First-principles data

amorphous HfO2 with 6.7 OH per nm², (cyclopentadienyl)tris(dimethylamido)hafnium adsorbed on a full inhibitor layer of HCOOH (bound by HCOOH + OH* → CHO2* + H2O; 6.7 per nm²), 1.19 nm² cell / r2SCAN+rVV10 (remark: one patch of a glass that a learned potential made) / shortest distance from the molecule's N to an inhibitor's H: 2.29 Å / height of the precursor's Hf above the undisturbed layer's top heavy atom: 2.6 Å / net Bader charge of the adsorbed molecule: 0.06 e